At the HSE06 level, Al2SiS (I-42d) shows an average volume per atom of 21.6 A^3/atom.

According to r2SCAN, Sm8Pd7GaSb16 (I-4m2) (no spin) has an average volume per atom of 24.2 A^3/atom.

At the r²SCAN+rVV10 level, TlNiS (P4/nmm) shows an average volume per atom of 19.4 A^3/atom.

At the r²SCAN+rVV10 level, chrysoberyl-type beryllium chromite shows an average volume per atom of 8.9 A^3/atom.

At the r2SCAN level, scheelite-type barium tungstate shows an average volume per atom of 16.8 A^3/atom.

According to r2SCAN, ScTiAs2 (P4/mmm, tetragonal) (nonmagnetic calculation) has an average volume per atom of 18.8 A^3/atom.

According to r²SCAN0, Sr7CdSn8F48 (Fm-3m, cubic) has an average volume per atom of 20.3 A^3/atom.

At the r²SCAN+rVV10 level, Pd8HfO(Se2O5)6(Se2O6)(SeO3) (P1, triclinic) shows an average volume per atom of 13.9 A^3/atom.

At the optB86b-vdW level, TlAl15As16S48 (Cm, monoclinic) shows an average volume per atom of 21.7 A^3/atom.

At the r2SCAN level, Zr2Mo3Co (P63/mmc) shows an average volume per atom of 17.2 A^3/atom.

At the r2SCAN level, Mn3N4 (Pnma) shows an average volume per atom of 9.6 A^3/atom.

At the r2SCAN level, Ca3PbSe4 (Pmmm, orthorhombic) shows an average volume per atom of 27.1 A^3/atom.

According to r²SCAN+rVV10, Ni2MnTe3 (P6_3/mmc, hexagonal) has an average volume per atom of 20.2 A^3/atom.

At the PBEsol level, Y3In (P6_3/mmc, hexagonal) shows an average volume per atom of 27.5 A^3/atom.

According to r2SCAN, K2Zn3Se4 (Ibam, orthorhombic) has an average volume per atom of 25.8 A^3/atom.

At the r2SCAN level, CrCuAl (P4/nmm, tetragonal) shows an average volume per atom of 12.8 A^3/atom.